We ran r2SCAN on KNa2Au2 (P42/mnm) and found that its resistivity at 300 K of a square wire 8 nm wide in r2SCAN is 20.5 μΩ cm.

We ran r2SCAN on NbMoCN (Pmm2) and found that its resistivity at 300 K of a square wire 8 nm wide in r2SCAN is 50.7 μΩ cm.

When Mg2PtHg (Fm-3m) is calculated with r2SCAN, the resistivity at 300 K of a square wire 8 nm wide in r2SCAN is 18.1 μΩ cm.

When DyCuZnSi2 (I-4m2) is calculated with r2SCAN, the resistivity at 300 K of a square wire 8 nm wide in r2SCAN is 52.8 μΩ cm.

We ran r2SCAN on NaCl-type ScSe and found that its resistivity at 300 K of a square wire 8 nm wide in r2SCAN is 73.5 μΩ cm.

We ran r2SCAN on ZrSi2 (P42/nmc) and found that its resistivity at 300 K of a square wire 8 nm wide in r2SCAN is 37.3 μΩ cm.

We ran r2SCAN on KAg3Au2 (P6/mmm) and found that its resistivity at 300 K of a square wire 8 nm wide in r2SCAN is 12.9 μΩ cm.

When LuHfPbC (P63mc) is calculated with r2SCAN, the resistivity at 300 K of a square wire 8 nm wide in r2SCAN is 23.8 μΩ cm.

When Sc3Al8Ge (Pmmm) is calculated with r2SCAN, the resistivity at 300 K of a square wire 8 nm wide in r2SCAN is 29.2 μΩ cm.

When LaPt2B2C (I4/mmm) is calculated with r2SCAN, the resistivity at 300 K of a square wire 8 nm wide in r2SCAN is 44.1 μΩ cm.

When Sc4B4CO (R3m) is calculated with r2SCAN, the resistivity at 300 K of a square wire 8 nm wide in r2SCAN is 36.1 μΩ cm.

When Hf3BeB4C (P-6m2) is calculated with r2SCAN, the resistivity at 300 K of a square wire 8 nm wide in r2SCAN is 29.4 μΩ cm.

When Ca2N (R-3m) is calculated with r2SCAN, the resistivity at 300 K of a square wire 8 nm wide in r2SCAN is 26.2 μΩ cm and the product of density and phonon-limited resistivity at 300 K is 21.4 μΩ cm g/cm³.

We ran r2SCAN on Sc3Mg7N2 (P-3m1) and found that its resistivity at 300 K of a square wire 8 nm wide in r2SCAN is 21.2 μΩ cm and its product of density and phonon-limited resistivity at 300 K is 35.6 μΩ cm g/cm³.

When Rh3Sn2Bi (P-62m) is calculated with r2SCAN, the resistivity at 300 K of a square wire 8 nm wide in r2SCAN is 11.3 μΩ cm.

We ran r2SCAN on Rb3Zn4As4I (P4/mmm) and found that its resistivity at 300 K of a square wire 8 nm wide in r2SCAN is 35.5 μΩ cm.